bare Ge(111), with adatoms and rest atoms (2×2), recoil ejection of Ge from the surface, Ge at the very top of the surface launched straight out along the normal, 4×Ge-Ge bonds, A = 1.66 nm², T = 0 K | r2SCAN molecular dynamics (remark: this method missed its lab check on differences between elements' cohesive energies; from the kinematics of one elastic head-on hit from behind, so not a sputtering threshold) | E_min for He ions to deliver the threshold recoil 28.7 eV | E_min for Ne ions to deliver the threshold recoil 8.36 eV | E_min for Ar ions to deliver the threshold recoil 6.21 eV | E_min for Kr ions to deliver the threshold recoil 5.72 eV | E_min for Xe ions to deliver the threshold recoil 6.20 eV | threshold electron energy for knock-on ejection 162 keV
AlN(0001), with OH on three in four of the top Al atoms and H2O on the rest, recoil ejection of N from the surface, kick along the outward normal to the N atom, which has 4 N-Al bonds to the surface and lies 2.87 Å below the highest atom, 1.00 nm² cell at 0 K | r2SCAN molecular dynamics (remark: not checked against measurements; it passes close to another atom; from the kinematics of one elastic head-on hit from behind, so not a sputtering threshold) | E_min for He ions to deliver the threshold recoil 22.7 eV | E_min for Ne ions to deliver the threshold recoil 16.2 eV | E_min for Ar ions to deliver the threshold recoil 20.4 eV | E_min for Kr ions to deliver the threshold recoil 31.9 eV | E_min for Xe ions to deliver the threshold recoil 45.0 eV | threshold electron energy for knock-on ejection 91.8 keV